Calculated properties

With vdW-DF-cx, we obtain for PdPtBr6 (R-3) (cell parameters taken from NiPtBr6) (remark: doubtful: a missing or small moment may come from starting with too little spin, or none) a calculated bandgap of 0.00 eV.
With DD-RSH-CAM, we obtain for OsP4 (C2221) (cell parameters taken from FeP4) a calculated bandgap of 1.02 eV. Experiment gives unstrained OsP4 (r, CdP4 type, P21/c) a band gap of 0.4 eV (powder, 300 to 500 K, thermal gap, twice the resistivity activation energy, resistivity vs temperature).
Calculations on Sr2SnBi2 (Cmc21) with HSE06 yield a calculated bandgap of 0.22 eV.
With HSE06, we obtain for Zr2Ti2GeSi (P4mm) (+2% biaxial strain in the (001) plane) a calculated bandgap of 0.00 eV.
With evGW0@r²SCAN, we obtain for Sr2Ca4TeSe5 (C2) ([100]–[010] shear strain: +1.12%) a calculated bandgap of 3.76 eV.
With rev-vdW-DF2, we obtain for ordered SnS1.5Te0.5 (P3m1) a calculated bandgap of 0.00 eV.
With HSE06, we obtain for RuAgZnSn (F-43m) a calculated bandgap of 0.00 eV.
Calculations on HfZrPtS6 (P3m1) (+0.75% biaxial strain in the (0001) plane) with M08-SO yield a calculated bandgap of 3.54 eV.
Calculations on InGaAl2N4 (P-42m) with MN15 yield a calculated bandgap of 4.82 eV.
With rSCAN, we obtain for ScSeF (C2/m) (cell parameters taken from InSeF) a calculated bandgap of 2.26 eV.
With r²SCAN+rVV10, we obtain for ZrPdSn (F-43m) a calculated bandgap of 0.57 eV.
Calculations on Y3Au3Ag3Al2Ga (Imm2) with vdW-DF-cx yield a calculated bandgap of 0.00 eV.
Calculations on TaNb3Se8 (R3m) with vdW-DF3-opt2 yield a calculated bandgap of 0.00 eV.
Calculations on MgZn2SeTeS (Cm) with PBEsol yield a calculated bandgap of 1.06 eV.
Calculations on ordered Ga0.75Al0.25As (R3m) (cell parameters taken from Ga3AlP4) with HSE06 yield a calculated bandgap of 1.84 eV. Experimentally, Ga0.75Al0.25As (alloy, F-43m) has a band gap of 1.81 eV (film, 300 K, direct, reflectivity).
Calculations on In4AlAs3Sb2 (R3m) (under biaxial strain of -1.5% in the (0001) plane) with AM05 yield a calculated bandgap of 0.00 eV.
With DSH, we obtain for zinc-blende AlAs (F-43m) (+3.6% shear strain between [001] and [110]) a calculated bandgap of 2.04 eV. In experiments on unstrained AlAs (F-43m), the band gap is 2.16 eV (298 K).
With HISS, we obtain for CuCl3 (C2/m) a calculated bandgap of 1.90 eV.
With HSE06, we obtain for Ca2MgS3 (P-3m1) a calculated bandgap of 3.58 eV.
With SCAN, we obtain for NaPSe3 (C2/m) a calculated bandgap of 1.58 eV.
With PBEsol, we obtain for MgAuSn (F-43m) (on the lattice of MgCuSn) a calculated bandgap of 0.00 eV.
Calculations on Ag3SiF7 (Cm) (under biaxial strain of +1.5% in the (100) plane) with HSE06 yield a calculated bandgap of 2.88 eV.
Calculations on In3Ga3NAs5 (Pmm2) with HSE06 yield a calculated bandgap of 0.00 eV.
Calculations on In2GaAlP4 (Pm) with vdW-DF-cx yield a calculated bandgap of 0.94 eV. In experiments on Al0.25Ga0.25In0.5P (alloy, F-43m), the band gap is 2.25 eV (disordered alloy, at direct-indirect crossover composition).